1. C35H24Cu2N2O14 [P-1]: r²SCAN+rVV10 m_e* (DOS) 18 mₑ, effective DOS N_c (T = 300 K) 1.9e+21 per cm³, energy offset of the next same-spin conduction band 0.84 eV, valence-band hole effective mass 3.4 mₑ, hole density-of-states effective mass 7.6 mₑ, N_V (300 K) 5.2e+20 per cm³
2. Cs3TlCa2Cl9 [P-3m1]: r²SCAN+rVV10 m_e* (DOS) 5.1 mₑ, effective DOS N_c (T = 300 K) 2.9e+20 per cm³, energy offset of the next same-spin conduction band 4.10 eV, valence-band hole effective mass 8.2 mₑ, hole density-of-states effective mass 6.1 mₑ, N_V (300 K) 3.8e+20 per cm³
3. RuPSe [P2_1/c]: r2SCAN meta-GGA m_e* (DOS) 1.8 mₑ, effective DOS N_c (T = 300 K) 6.1e+19 per cm³, energy separation between the two lowest conduction bands 0.22 eV, valence-band hole effective mass 0.65 mₑ, hole density-of-states effective mass 0.85 mₑ, N_V (300 K) 2e+19 per cm³
4. Fr2RbTlCl6 [Fm-3m]: r²SCAN+rVV10 m_e* (DOS) 0.60 mₑ, effective DOS N_c (T = 300 K) 1.2e+19 per cm³, energy separation between the two lowest conduction bands 2.78 eV, valence-band hole effective mass 2.9 mₑ, hole density-of-states effective mass 17 mₑ, N_V (300 K) 1.7e+21 per cm³
5. C10H6N2O4S [P-1]: r²SCAN+rVV10 m_e* (DOS) 4.5 mₑ, effective DOS N_c (T = 300 K) 2.4e+20 per cm³, energy separation between the two lowest conduction bands 0.00 eV, valence-band hole effective mass 3.9 mₑ, hole density-of-states effective mass 4.1 mₑ, N_V (300 K) 2.1e+20 per cm³
6. Tl4Mg3Cl10 [I4/mmm]: r²SCAN+rVV10 m_e* (DOS) 1.6 mₑ, effective DOS N_c (T = 300 K) 5e+19 per cm³, energy separation between the two lowest conduction bands 0.13 eV, valence-band hole effective mass 2.2 mₑ, hole density-of-states effective mass 5.3 mₑ, N_V (300 K) 3.1e+20 per cm³
7. Rb4PrHo3Se8 [R-3m]: r²SCAN+rVV10 m_e* (DOS) 1.2 mₑ, effective DOS N_c (T = 300 K) 3.3e+19 per cm³, energy separation between the two lowest conduction bands 0.00 eV, valence-band hole effective mass 0.71 mₑ, hole density-of-states effective mass 1.4 mₑ, N_V (300 K) 4.2e+19 per cm³
8. CaAgF3 [Pnma]: r2SCAN meta-GGA m_e* (DOS) 0.55 mₑ, effective DOS N_c (T = 300 K) 1e+19 per cm³, energy separation between the two lowest conduction bands 1.83 eV, valence-band hole effective mass 9.8 mₑ, hole density-of-states effective mass 15 mₑ, N_V (300 K) 1.5e+21 per cm³
9. CsMgSb [P4/nmm]: r²SCAN+rVV10 m_e* (DOS) 0.39 mₑ, effective DOS N_c (T = 300 K) 6.2e+18 per cm³, energy separation between the two lowest conduction bands 0.68 eV, valence-band hole effective mass 0.62 mₑ, hole density-of-states effective mass 1.6 mₑ, N_V (300 K) 5.2e+19 per cm³
10. Y4SeS5 [Immm]: r²SCAN+rVV10 m_e* (DOS) 1.0 mₑ, effective DOS N_c (T = 300 K) 2.5e+19 per cm³, energy separation between the two lowest conduction bands 2.30 eV, valence-band hole effective mass 0.67 mₑ, hole density-of-states effective mass 1.5 mₑ, N_V (300 K) 4.4e+19 per cm³
11. FrRbBr2 [R-3m]: r²SCAN+rVV10 m_e* (DOS) 0.36 mₑ, effective DOS N_c (T = 300 K) 5.4e+18 per cm³, energy separation between the two lowest conduction bands 2.07 eV, valence-band hole effective mass 4.0 mₑ, hole density-of-states effective mass 9.6 mₑ, N_V (300 K) 7.4e+20 per cm³
12. C8H12N2NiO4S2 [P2_1]: r²SCAN+rVV10 m_e* (DOS) 15 mₑ, effective DOS N_c (T = 300 K) 1.5e+21 per cm³, energy offset of the next same-spin conduction band 0.00 eV, separation between the spin-up and spin-down conduction band minima 0.57 eV, valence-band hole effective mass 4.7 mₑ, in-plane effective mass of holes 5.9 mₑ
13. Tl2PbSiTe4 [I-42m]: r²SCAN+rVV10 m_e* (DOS) 1.4 mₑ, effective DOS N_c (T = 300 K) 4.2e+19 per cm³, energy separation between the two lowest conduction bands 0.21 eV, valence-band hole effective mass 0.72 mₑ, hole density-of-states effective mass 1.3 mₑ, N_V (300 K) 3.8e+19 per cm³
14. Ba2CaWO6 [I4/m]: r2SCAN meta-GGA m_e* (DOS) 1.8 mₑ, effective DOS N_c (T = 300 K) 6.2e+19 per cm³, energy separation between the two lowest conduction bands 0.87 eV, valence-band hole effective mass 3.1 mₑ, hole density-of-states effective mass 9.8 mₑ, N_V (300 K) 7.7e+20 per cm³
15. FrAg2AuS2 [C2/m]: r²SCAN+rVV10 m_e* (DOS) 0.88 mₑ, effective DOS N_c (T = 300 K) 2.1e+19 per cm³, energy separation between the two lowest conduction bands 0.60 eV, valence-band hole effective mass 0.59 mₑ, hole density-of-states effective mass 0.63 mₑ, N_V (300 K) 1.2e+19 per cm³
16. Tl2YAcS4 [P2/m]: r²SCAN+rVV10 m_e* (DOS) 1.9 mₑ, effective DOS N_c (T = 300 K) 6.7e+19 per cm³, energy separation between the two lowest conduction bands 0.03 eV, valence-band hole effective mass 0.40 mₑ, hole density-of-states effective mass 0.42 mₑ, N_V (300 K) 6.9e+18 per cm³